{"compound": "wurtzite-stannite Cu₂HgGeS₄", "space_group": "Pmn2₁", "method": "HSE06 with spin–orbit coupling", "undoped conductivity over relaxation time (900 K) [×10¹⁸ per Ω m s]": 0.0041}
{"compound": "SrAuScTe₃", "space_group": "P2₁/m", "method": "HSE06 with spin–orbit coupling", "undoped conductivity over relaxation time (300 K) [×10¹⁸ per Ω m s]": 1.8e-05, "undoped conductivity over relaxation time (600 K) [×10¹⁸ per Ω m s]": 0.013, "undoped conductivity over relaxation time (900 K) [×10¹⁸ per Ω m s]": 0.14}
{"compound": "full-Heusler Ru₂TiSi", "method": "HSE06 with spin–orbit coupling", "undoped conductivity over relaxation time (600 K) [×10¹⁸ per Ω m s]": 0.0063, "undoped conductivity over relaxation time (900 K) [×10¹⁸ per Ω m s]": 0.12}
{"compound": "AgAsSe₂", "space_group": "R3̄m", "method": "r2SCAN with spin–orbit coupling", "remark": "The undoped crystal's own electrons and holes change the coefficient by 10 μV/K or more up to 10¹⁹ per cm³ at 300 K, up to 10²⁰ at 600 K and up to 10²⁰ at 900 K, and the second set's often at heavier doping and lower temperature too. Those values, of which some even have their sign reversed, hang on the gap, and on giving electrons and holes the same relaxation time. r2SCAN usually makes a gap too narrow. HSE06 gives these bands a gap of 0.36 eV", "undoped conductivity over relaxation time (300 K) [×10¹⁸ per Ω m s]": 1.0, "undoped conductivity over relaxation time (600 K) [×10¹⁸ per Ω m s]": 9.2, "undoped conductivity over relaxation time (900 K) [×10¹⁸ per Ω m s]": 25}
{"compound": "Li₃LaBi₂", "space_group": "P3̄m1", "method": "r2SCAN with spin–orbit coupling", "remark": "The undoped crystal's own electrons and holes change the coefficient by 10 μV/K or more up to 10¹⁹ per cm³ at 300 K, up to 10²⁰ at 600 K and up to 10²⁰ at 900 K, and the second set's often at heavier doping and lower temperature too. Those values, of which some even have their sign reversed, hang on the overlap, and on giving electrons and holes the same relaxation time. r2SCAN can close a real gap. HSE06 gives these bands no gap", "undoped conductivity over relaxation time (a, 300 K) [×10¹⁸ per Ω m s]": 1.9, "undoped conductivity over relaxation time (a, 600 K) [×10¹⁸ per Ω m s]": 5.4, "undoped conductivity over relaxation time (a, 900 K) [×10¹⁸ per Ω m s]": 10, "undoped conductivity over relaxation time (c, 300 K) [×10¹⁸ per Ω m s]": 2.4, "undoped conductivity over relaxation time (c, 600 K) [×10¹⁸ per Ω m s]": 5.7, "undoped conductivity over relaxation time (c, 900 K) [×10¹⁸ per Ω m s]": 9.5}
{"compound": "LaYO₂", "space_group": "R3̄m", "method": "r2SCAN with spin–orbit coupling", "remark": "The undoped crystal's own electrons and holes change the coefficient by 10 μV/K or more up to 10²⁰ per cm³ at 300 K, up to 10²¹ at 600 K and up to 10²¹ at 900 K, and the second set's often at heavier doping and lower temperature too. Those values, of which some even have their sign reversed, hang on the overlap, and on giving electrons and holes the same relaxation time. r2SCAN can close a real gap. HSE06 gives these bands no gap", "undoped conductivity over relaxation time (a, 300 K) [×10¹⁸ per Ω m s]": 48, "undoped conductivity over relaxation time (a, 600 K) [×10¹⁸ per Ω m s]": 62, "undoped conductivity over relaxation time (a, 900 K) [×10¹⁸ per Ω m s]": 78, "undoped conductivity over relaxation time (c, 300 K) [×10¹⁸ per Ω m s]": 9.7, "undoped conductivity over relaxation time (c, 600 K) [×10¹⁸ per Ω m s]": 11, "undoped conductivity over relaxation time (c, 900 K) [×10¹⁸ per Ω m s]": 13}
{"compound": "Ba₂AlTe₄", "space_group": "P2₁/m", "method": "HSE06 with spin–orbit coupling", "undoped conductivity over relaxation time (third, 300 K) [×10¹⁸ per Ω m s]": 0.096, "undoped conductivity over relaxation time (third, 600 K) [×10¹⁸ per Ω m s]": 0.10, "undoped conductivity over relaxation time (third, 900 K) [×10¹⁸ per Ω m s]": 0.13}
{"compound": "AgCdAlTe₃", "space_group": "Cm", "method": "HSE06 with spin–orbit coupling", "undoped conductivity over relaxation time (best conducting, 600 K) [×10¹⁸ per Ω m s]": 3.7e-05, "undoped conductivity over relaxation time (best conducting, 900 K) [×10¹⁸ per Ω m s]": 0.0042, "undoped conductivity over relaxation time (second, 600 K) [×10¹⁸ per Ω m s]": 1.9e-05, "undoped conductivity over relaxation time (second, 900 K) [×10¹⁸ per Ω m s]": 0.0017, "undoped conductivity over relaxation time (third, 600 K) [×10¹⁸ per Ω m s]": 1.4e-05, "undoped conductivity over relaxation time (third, 900 K) [×10¹⁸ per Ω m s]": 0.0012}
{"compound": "HfCoAs", "space_group": "Pnma", "method": "r2SCAN with spin–orbit coupling", "remark": "The undoped crystal's own electrons and holes change the coefficient by 10 μV/K or more up to 10²¹ per cm³ at 300 K, up to 10²¹ at 600 K and up to 10²¹ at 900 K, and the second set's often at heavier doping and lower temperature too. Those values, of which some even have their sign reversed, hang on the overlap, and on giving electrons and holes the same relaxation time. r2SCAN can close a real gap. HSE06 gives these bands no gap", "undoped conductivity over relaxation time (300 K) [×10¹⁸ per Ω m s]": 12, "undoped conductivity over relaxation time (600 K) [×10¹⁸ per Ω m s]": 19, "undoped conductivity over relaxation time (900 K) [×10¹⁸ per Ω m s]": 26}
{"compound": "α-ruthenium tetraphosphide", "method": "HSE06 with spin–orbit coupling", "undoped conductivity over relaxation time (best conducting, 900 K) [×10¹⁸ per Ω m s]": 0.0028, "undoped conductivity over relaxation time (second, 900 K) [×10¹⁸ per Ω m s]": 0.0025, "undoped conductivity over relaxation time (third, 900 K) [×10¹⁸ per Ω m s]": 0.0015}
{"compound": "Cu2HgGeSe3S", "space_group": "Cm", "method": "r2SCAN with spin–orbit coupling", "remark": "The undoped crystal's own electrons and holes change the coefficient by 10 μV/K or more up to 10¹⁹ per cm³ at 300 K, up to 10²⁰ at 600 K and up to 10²⁰ at 900 K, and the second set's often at heavier doping and lower temperature too. Those values, of which some even have their sign reversed, hang on the gap, and on giving electrons and holes the same relaxation time. r2SCAN usually makes a gap too narrow. HSE06 gives these bands a gap of 0.58 eV", "undoped conductivity over relaxation time (best conducting, 300 K) [×10¹⁸ per Ω m s]": 0.55, "undoped conductivity over relaxation time (best conducting, 600 K) [×10¹⁸ per Ω m s]": 1.7, "undoped conductivity over relaxation time (best conducting, 900 K) [×10¹⁸ per Ω m s]": 3.6, "undoped conductivity over relaxation time (second, 300 K) [×10¹⁸ per Ω m s]": 0.39, "undoped conductivity over relaxation time (second, 600 K) [×10¹⁸ per Ω m s]": 1.4, "undoped conductivity over relaxation time (second, 900 K) [×10¹⁸ per Ω m s]": 3.3}
{"compound": "SbAs3Se6", "space_group": "P21/m", "method": "r2SCAN with spin–orbit coupling", "remark": "The undoped crystal's own electrons and holes change the coefficient by 10 μV/K or more up to 10¹⁸ per cm³ at 600 K and up to 10¹⁹ at 900 K, and the second set's often at heavier doping and lower temperature too. Those values, of which some even have their sign reversed, hang on the gap, and on giving electrons and holes the same relaxation time. r2SCAN usually makes a gap too narrow. HSE06 gives these bands a gap of 0.91 eV", "undoped conductivity over relaxation time (third, 300 K) [×10¹⁸ per Ω m s]": 4.7e-06, "undoped conductivity over relaxation time (third, 600 K) [×10¹⁸ per Ω m s]": 0.0044, "undoped conductivity over relaxation time (third, 900 K) [×10¹⁸ per Ω m s]": 0.051}
{"compound": "Ca4BiAsO", "space_group": "I4mm", "method": "r2SCAN with spin–orbit coupling", "undoped conductivity over relaxation time (a, 600 K) [×10¹⁸ per Ω m s]": 0.00017, "undoped conductivity over relaxation time (a, 900 K) [×10¹⁸ per Ω m s]": 0.0093, "undoped conductivity over relaxation time (c, 600 K) [×10¹⁸ per Ω m s]": 2.6e-05, "undoped conductivity over relaxation time (c, 900 K) [×10¹⁸ per Ω m s]": 0.0014}
{"compound": "AgBiIn4S8", "space_group": "R3m", "method": "r2SCAN with spin–orbit coupling", "remark": "The undoped crystal's own electrons and holes change the coefficient by 10 μV/K or more up to 10¹⁸ per cm³ at 300 K, up to 10¹⁹ at 600 K and up to 10²⁰ at 900 K, and the second set's often at heavier doping and lower temperature too. Those values, of which some even have their sign reversed, hang on the gap, and on giving electrons and holes the same relaxation time. r2SCAN usually makes a gap too narrow. HSE06 gives these bands a gap of 0.66 eV", "undoped conductivity over relaxation time (a, 300 K) [×10¹⁸ per Ω m s]": 0.0064, "undoped conductivity over relaxation time (a, 600 K) [×10¹⁸ per Ω m s]": 0.36, "undoped conductivity over relaxation time (a, 900 K) [×10¹⁸ per Ω m s]": 1.5, "undoped conductivity over relaxation time (c, 300 K) [×10¹⁸ per Ω m s]": 0.0079, "undoped conductivity over relaxation time (c, 600 K) [×10¹⁸ per Ω m s]": 0.44, "undoped conductivity over relaxation time (c, 900 K) [×10¹⁸ per Ω m s]": 1.9}
{"compound": "ZnTe", "space_group": "P6422", "method": "r2SCAN with spin–orbit coupling", "remark": "The undoped crystal's own electrons and holes change the coefficient by 10 μV/K or more up to 10¹⁸ per cm³ at 900 K, and the second set's often at heavier doping and lower temperature too. Those values hang on the gap, and on giving electrons and holes the same relaxation time. r2SCAN usually makes a gap too narrow. HSE06 gives these bands a gap of 1.28 eV", "undoped conductivity over relaxation time (600 K) [×10¹⁸ per Ω m s]": 0.00070, "undoped conductivity over relaxation time (900 K) [×10¹⁸ per Ω m s]": 0.026}
{"compound": "Cd₂Ge₂AsP₃", "space_group": "C2", "method": "HSE06 with spin–orbit coupling", "undoped conductivity over relaxation time (900 K) [×10¹⁸ per Ω m s]": 0.00085}
{"compound": "Ca₃Al₂Si₂", "space_group": "Immm", "method": "HSE06 with spin–orbit coupling", "undoped conductivity over relaxation time (c, 300 K) [×10¹⁸ per Ω m s]": 20, "undoped conductivity over relaxation time (c, 600 K) [×10¹⁸ per Ω m s]": 20, "undoped conductivity over relaxation time (c, 900 K) [×10¹⁸ per Ω m s]": 19}
{"compound": "Ba₂SiP₂", "space_group": "P2₁/c", "method": "r2SCAN with spin–orbit coupling", "remark": "The undoped crystal's own electrons and holes change the coefficient by 10 μV/K or more up to 10¹⁸ per cm³ at 600 K and up to 10¹⁹ at 900 K, and the second set's often at heavier doping and lower temperature too. Those values, of which some even have their sign reversed, hang on the gap, and on giving electrons and holes the same relaxation time. r2SCAN usually makes a gap too narrow. HSE06 gives these bands a gap of 0.80 eV", "undoped conductivity over relaxation time (300 K) [×10¹⁸ per Ω m s]": 4e-05, "undoped conductivity over relaxation time (600 K) [×10¹⁸ per Ω m s]": 0.023, "undoped conductivity over relaxation time (900 K) [×10¹⁸ per Ω m s]": 0.25}
{"compound": "Bi₄MgO₈", "space_group": "P1̄", "method": "HSE06 with spin–orbit coupling", "undoped conductivity over relaxation time (best conducting, 900 K) [×10¹⁸ per Ω m s]": 0.00058, "undoped conductivity over relaxation time (second, 900 K) [×10¹⁸ per Ω m s]": 0.00033, "undoped conductivity over relaxation time (third, 900 K) [×10¹⁸ per Ω m s]": 0.00018}
{"compound": "BaYSe2F", "space_group": "P4/mmm", "method": "r2SCAN with spin–orbit coupling", "undoped conductivity over relaxation time (a, 900 K) [×10¹⁸ per Ω m s]": 3.1e-05, "undoped conductivity over relaxation time (c, 900 K) [×10¹⁸ per Ω m s]": 5.1e-06}
{"compound": "CsAuTe", "space_group": "Pmma", "method": "r2SCAN with spin–orbit coupling", "undoped conductivity over relaxation time (a, 900 K) [×10¹⁸ per Ω m s]": 0.0032, "undoped conductivity over relaxation time (b, 900 K) [×10¹⁸ per Ω m s]": 0.0011, "undoped conductivity over relaxation time (c, 900 K) [×10¹⁸ per Ω m s]": 0.00077}
{"compound": "Sr₄Bi₂O", "space_group": "P2₁/m", "method": "HSE06 with spin–orbit coupling", "undoped conductivity over relaxation time (third, 300 K) [×10¹⁸ per Ω m s]": 0.024, "undoped conductivity over relaxation time (third, 600 K) [×10¹⁸ per Ω m s]": 0.28, "undoped conductivity over relaxation time (third, 900 K) [×10¹⁸ per Ω m s]": 0.78}
{"compound": "CuScZrSe₄", "space_group": "Imma", "method": "HSE06 with spin–orbit coupling", "undoped conductivity over relaxation time (300 K) [×10¹⁸ per Ω m s]": 0.0024, "undoped conductivity over relaxation time (600 K) [×10¹⁸ per Ω m s]": 0.13, "undoped conductivity over relaxation time (900 K) [×10¹⁸ per Ω m s]": 0.64}
{"compound": "Zn₃In₂S₆", "space_group": "P3m1", "method": "r2SCAN with spin–orbit coupling", "remark": "The undoped crystal's own electrons and holes change the coefficient by 10 μV/K or more up to 10¹⁹ per cm³ at 600 K and up to 10¹⁹ at 900 K, and the second set's often at heavier doping and lower temperature too. Those values, of which some even have their sign reversed, hang on the gap, and on giving electrons and holes the same relaxation time. r2SCAN usually makes a gap too narrow. HSE06 gives these bands a gap of 0.74 eV", "undoped conductivity over relaxation time (a, 300 K) [×10¹⁸ per Ω m s]": 0.0033, "undoped conductivity over relaxation time (a, 600 K) [×10¹⁸ per Ω m s]": 0.18, "undoped conductivity over relaxation time (a, 900 K) [×10¹⁸ per Ω m s]": 0.79}